First-principles data

Task: estimate the DFT-PBEsol result for Mg/Nb co-substituted ZrO₂ (monoclinic, P21/c) with cation fractions of 6.25% and 12.5%, respectively (stress-free, one quasi-random Zr26Nb4Mg2O64 cell).
Answer: mean static permittivity (at fixed strain) 21.9, lowest principal static permittivity (at fixed strain) 17.9, middle principal static permittivity (at fixed strain) 22.7 and highest principal static permittivity (at fixed strain) 25.1

Q: What does B3LYP-D4/C-PCM give for In-O bond breaking in In(OH)₂(H₂O)-OZn(OH)(H₂O)₂ by aqueous HF, as a cluster model of an oxide of In, Ga, Zn or Sn (IGZO, ITO and the like) (3 further explicit waters, etchant at 1 mol/L, a path on which the metal first binds the new group) (remark: this method missed its lab check; the metal has fewer neighbors than in many solids, so may react far more easily than its film; the metal may hold too few waters; ωB97M-V's barriers on metals are below measured ones; forms with a further bridge, which can be much lower, were left out)?
A: The Gibbs energy rise at 25 °C (between the two points that set ωB97M-V's barrier) is 39.1 kJ/mol.

Task: estimate the LAK on r2SCAN geometries result for an O atom (bonded to 1 In and 2 Ga; 3.70 Å from the defect) at interstitial H (charge +1; as a hydroxyl; nearest metals Ga at 2.4 Å, Ga at 2.6 Å, In at 2.7 Å, Ga at 2.8 Å and Ga at 3.0 Å) in amorphous oxide with a metal composition of In:Ga:Zn = 2:3:1 (remark: such values missed their lab check; a learned potential made the glass).
Answer: quadrupole coupling C_Q of ¹⁷O 3.86 MHz

Task: estimate the DFT (r2SCAN) result for a Ga atom (bonded to 4 O; 2.85 Å from the defect) at an O vacancy (charge +2; the missing O was bonded to 3 Ga; nearest metals Ga at 2.6 Å, Ga at 2.7 Å, Ga at 2.8 Å, Ga at 3.0 Å and Ga at 3.4 Å) in amorphous Ga-Zn oxide (Ga:Zn = 5:1) (remark: such values missed their lab check; a learned potential made the glass; the sign means little, as η is near 1).
Answer: quadrupole coupling C_Q of ⁷¹Ga 20.8 MHz and field-gradient asymmetry η 0.94

Q: What does PBEsol on HSE06 geometries give for the (Crᵢ + Ga_Si) complex in elemental silicon-I (charge +1, spin 2, about Cs symmetry)?
A: The net spin on all the Cr atoms is 3.03 electrons, the net spin on all the Ga atoms is 0.02 electrons and the net spin on all the Si atoms is 0.95 electrons.

Task: estimate the r2SCAN+rVV10 result for a surface Hf atom (bonded to 6 O, and to C of the adsorbate; 1.1 Å below the adsorbate-free surface's top heavy atom) beside reacted AlMe2(OiPr) (split into C4H10AlO (on Hf and O) and CH3 (on Hf)) on bare monoclinic HfO2(001) (coverage 0.95 per nm²) (remark: the surface is metastable, as it has a lower form; other products may be lower).
Answer: shortest bond length Hf-O 2.04 Å, longest bond length Hf-O 2.55 Å and bond length Hf-C (to the adsorbate) 2.52 Å

Task: estimate the DFT (r2SCAN) result for an As dangling bond (backed by two Ga) with added F near the interface of Al2O3 on As-terminated GaAs(001) (0.7 Å into the GaAs from interface 1, the upper As-terminated (001) face of GaAs against Al2O3) (remark: one site in one model; the site was built around H, so may be tight; a lower structure may be missing; the passivant doesn't stay bonded at the defect; the defect moves or rebonds away from this site; not checked against measurements).
Answer: binding energy (positive if bound) relative to a free F atom (charge 0 before and after) 6.01 eV, binding energy (positive if bound) relative to a free F atom (Fermi level at the VBM of GaAs) 5.28 eV, binding energy (positive if bound) relative to a free F atom (Fermi level at mid-gap of GaAs) 5.70 eV and binding energy (positive if bound) relative to a free F atom (Fermi level at the CBM of GaAs) 5.62 eV

Q: What does HISS give for the point defect Si_La in A-lanthanum sesquioxide (net spin 0 μB at charge +1 and 1 μB at charge 0) (remark: one charge is never the lowest (negative U); depends on the cell's size; the host also self-traps holes; such values missed their lab check)?
A: The vertical emission energy if radiative (hole capture at charge 0) is 4.25 eV.

Task: estimate the HISS + transition-state theory with r2SCAN prefactors result for interstitial H in amorphous Sn-Zn oxide (Sn:Zn = 1:1) (mean over sites) (remark: a learned potential made the glass; not checked against measurements).
Answer: log10 of the lowest-barrier hop's rate per second (charge +1, the proton moves to another O, at 100 °C) 3.6, log10 of the lowest-barrier hop's rate per second (charge +1, the proton moves to another O, at 250 °C) 6.3 and log10 of the lowest-barrier hop's rate per second (charge +1, the proton moves to another O, at 400 °C) 7.8

Q: What does rev-vdW-DF2 with HSE06 band edges give for the point defect Er_Zr in hafnium zirconate (P2₁) (an ordered alloy, with the pure elements as reservoirs) (remark: the guest's 4f shell is frozen; not checked against measurements)?
A: The formation energy with Fermi level in mid gap is 0.53 eV and the most stable charge with Fermi level in mid gap is -1 e.

Task: estimate the HSE06 ΔSCF on r2SCAN+rVV10 geometries result for a C atom (in CH3; bonded to 3 H, and to C of the surface) of reacted SiMe3Cl (split into C2H6ClSi (on C) and CH3 (on C)) on clean diamond C(100)(2×1), symmetric-dimer reconstruction (coverage 0.99 per nm²) (remark: not checked against measurements; other products may be lower).
Answer: core-level C 1s binding-energy shift (relative to C bonded to 3 H and Si in gaseous SiMe3Cl) -0.34 eV

Task: estimate the r2SCAN on HSE06 geometries result for the (Zr_Si + Sn_Si) complex in alpha-quartz silicon(IV) oxide (charge +1, spin 1/2, about C1 symmetry, nucleus: Si with 4 O at 1.60 to 1.61 Å, 3.38 Å from the atom with the most spin).
Answer: net spin on the atom (in its Voronoi cell) 0.000 electrons

Task: estimate the r2SCAN on r2SCAN+rVV10 geometries result for intact adsorbed SiCl2 on bare TiN(100) (coverage 0.86 per nm²).
Answer: work function with the adsorbate 3.42 eV

Q: What does r2SCAN + a Boltzmann size-effect model give for LiRh₃ (Imm2) ((100) top surface, current in that plane and perpendicular to [001], single crystal with fully diffuse surfaces) (remark: not checked against measurements; its bulk resistivity comes from a calculation that missed its lab check)?
A: The square-wire resistivity at 295 K (5 nm wide) is 34.8 μΩ cm, the square-wire resistivity at 295 K (10 nm wide) is 26.8 μΩ cm and the square-wire resistivity at 295 K (20 nm wide) is 22.6 μΩ cm.

Q: What does r2SCAN+rVV10 on rev-vdW-DF2 geometries give for an ordered monolayer of the thiol C4H10S (R-SH → RS* + H*, R = butyl, H* on a surface anion) on uncoated MgO(100) substrate (4.55 molecules per nm², 2 per cell) (remark: this kind of calculation missed its lab check; such changes were mostly too negative; protons moved, so the layer isn't quite the equation's product)?
A: The change in work function on coating (the step in the vacuum level, with no band bending) is 0.68 eV.

Q: What does ωB97M-V/SMD//B3LYP-D4 give for the third intermediate in the aqueous cleavage of the Si-O bond of Si(OSiH3)2(OH)-OH (a cluster model of SiO2) by HF2⁻ with NH4⁺ (3 further explicit waters, etchant at 1 mol/L, its parts already together, associative path; at this point: adduct)?
A: The Si-O Wiberg bond order (bond to the leaving group) is 0.41, the intrinsic atomic orbital charge on the central Si is 1.90 e, the intrinsic atomic orbital charge on the leaving O is -0.72 e and the Si-F Wiberg bond order (new bond) is 0.49.